Calculated properties

gaseous Co(allyl) (name: (allyl)cobalt) was studied in ωB97M-V//ωB97X-D3(BJ) (remark: not checked against measurements), where its vertical EA equals 0.58 eV.
gaseous O3 (name: ozone) was studied in ωB97M-V//ωB97X-D3(BJ) (remark: not checked against measurements; spin-contaminated), where its vertical EA equals 2.16 eV and its vertical electron detachment energy of the anion equals 2.54 eV.
Within ωB97M-V//ωB97X-D3(BJ), gaseous IrCp(OH2) (name: aqua(cyclopentadienyl)iridium) (remark: not checked against measurements; a ground state's spin is unsure; spin-contaminated) is found to have a vertical EA of 0.20 eV.
Within r2SCAN-D4//ωB97X-D3(BJ), gaseous LaF2 (name: lanthanum difluoride) (remark: not checked against measurements) is found to have a vertical EA of 0.75 eV.
Within r2SCAN-D4//ωB97X-D3(BJ), gaseous IrO2I2 (name: diiododioxoiridium) (remark: not checked against measurements; probably a little low, as the bonds to iodine come out too short) is found to have a vertical EA of 2.78 eV and a vertical electron detachment energy of the anion of 4.13 eV.
gaseous Co(OH)2 (name: dihydroxocobalt) was studied in B2GP-PLYP-D3(BJ)//ωB97X-D3(BJ) (remark: not checked against measurements; spin-contaminated), where its vertical EA equals 0.80 eV and its adiabatic electron affinity equals 1.06 eV.
Within ωB97M-V//ωB97X-D3(BJ), gaseous HfF(NH3) (name: amminefluorohafnium) (remark: not checked against measurements) is found to have a vertical EA of -0.03 eV.
gaseous GaF2I (name: difluoroiodogallium) was studied in CCSD(T)//ωB97X-D3(BJ) (remark: not checked against measurements; probably a little low, as the bonds to iodine come out too short), where its vertical EA equals 0.62 eV and its vertical electron detachment energy of the anion equals 3.05 eV.
gaseous MnMe2 (name: dimethylmanganese) was studied in CCSD(T)//ωB97X-D3(BJ) (remark: not checked against measurements; spin-contaminated), where its vertical EA equals 0.42 eV, its adiabatic electron affinity equals 0.48 eV and its vertical electron detachment energy of the anion equals 0.43 eV.
gaseous MoSCl (name: chlorosulfidomolybdenum) was studied in B2GP-PLYP-D3(BJ)//ωB97X-D3(BJ) (remark: not checked against measurements), where its vertical EA equals 1.68 eV and its adiabatic electron affinity equals 1.91 eV.
Within CCSD(T)//ωB97X-D3(BJ), gaseous RuF4 (name: ruthenium tetrafluoride) (remark: not checked against measurements) is found to have a vertical EA of 4.10 eV, an adiabatic electron affinity of 4.50 eV and a vertical electron detachment energy of the anion of 4.64 eV.
Within PBE0-D3(BJ)//ωB97X-D3(BJ), gaseous GaBrI (name: bromoiodogallium) (remark: not checked against measurements; probably a little low, as the bonds to iodine come out too short) is found to have a vertical EA of 2.38 eV and a vertical electron detachment energy of the anion of 3.43 eV.
Within B2GP-PLYP-D3(BJ)//ωB97X-D3(BJ), gaseous NiCp (name: (cyclopentadienyl)nickel) (remark: not checked against measurements) is found to have a vertical EA of 0.64 eV.